{"compound": "ordered InTe₀.₅Se₀.₅", "space_group": "P6₃mc", "system": "atomically thin sheet, 3-layer stack", "method": "rev-vdW-DF2", "remark": "doubtful", "EA [eV]": 4.61}
{"compound": "wurtzite gallium monophosphide (101̄0)", "system": "10.0 Å thick film", "method": "PBEsol", "EA [eV]": 3.89, "experiment": "GaP (F-43m): electron affinity = 4 eV (300 K)"}
{"compound": "InBr3", "system": "sheet", "method": "PBE+D3", "EA [eV]": 4.36}
{"compound": "In3AsSb2", "space_group": "P3m1", "system": "(11-20) surface, 4.5 Å film", "method": "LDA", "EA [eV]": 3.77}